[DFT-r2SCAN] Ti4Co3Ni in Amm2 (remark: doubtful: the cell and its end members may not have kept one structure): ΔE_mix vs. Cmcm TiCo and Cmcm TiNi = 17.58 meV atom⁻¹